DFT results

At the SCAN level, a sheet of Hf3S5Se shows a calculated smallest direct gap of 1.518 eV.

According to rVV10, a 2D slab of SnAs2Se2Te2 (remark: doubtful) has an ionization potential of 4.78 eV.